When Al5AsP2Sb2 (space group P1) is calculated with WC (remark: doubtful: it includes the strain energy of another functional's geometry), the energy of mixing from Al5As3Sb2 and Al5P3Sb2 in the C2 structure is 0.585 meV/atom.